Computed values

α-Al2O3 (R-3c), V migration by the interstitial mechanism, path: the lowest for long-range travel along one line, charge +2 / r²SCAN (remark: the supercell may bias an open shell's anisotropy; not checked against measurements) / slope of the migration barrier with tensile biaxial strain in the (001) plane -125 meV/% / slope of the migration barrier with tensile strain under uniaxial stress along [100] (minimum over orientations) -56 meV/% / slope of the migration barrier with tensile strain under uniaxial stress along [100] (maximum over orientations) -20 meV/%
hexagonal lanthanum sesquioxide (P-3m1, No. 164), migration of the B interstitial, path: the lowest for long-range travel within one plane, charge -1 / PBEsol (remark: a change of spin could lower the barrier; a rival form or path lies close; the supercell may bias an open shell's anisotropy; not checked against measurements) / slope of the migration barrier with tensile biaxial strain in the (001) plane 2 meV/% / slope of the migration barrier with tensile strain under uniaxial stress along [100] (minimum over orientations) -54 meV/% / slope of the migration barrier with tensile strain under uniaxial stress along [100] (maximum over orientations) 51 meV/%
rock-salt magnesium monoxide, migration of the Mn interstitial, path: the lowest for long-range travel, charge +2 / PBEsol (remark: a rival form or path lies close; the supercell may bias an open shell's anisotropy; not checked against measurements) / slope of the migration barrier with tensile biaxial strain in the (001) plane (minimum over orientations) -279 meV/% / slope of the migration barrier with tensile biaxial strain in the (001) plane (maximum over orientations) 132 meV/% / slope of the migration barrier with tensile strain under uniaxial stress along [110] (minimum over orientations) -151 meV/% / slope of the migration barrier with tensile strain under uniaxial stress along [110] (maximum over orientations) 62 meV/%
cubic yttrium sesquioxide (Ia-3, No. 206), migration of the Mn interstitial, path: the lowest for long-range travel, charge +2 / PBEsol (remark: a rival form or path lies close; the supercell may bias an open shell's anisotropy; not checked against measurements) / slope of the migration barrier with tensile biaxial strain in the (001) plane (minimum over orientations) -23 meV/% / slope of the migration barrier with tensile biaxial strain in the (001) plane (maximum over orientations) 43 meV/% / slope of the migration barrier with tensile strain under uniaxial stress along [110] (minimum over orientations) -53 meV/% / slope of the migration barrier with tensile strain under uniaxial stress along [110] (maximum over orientations) 68 meV/%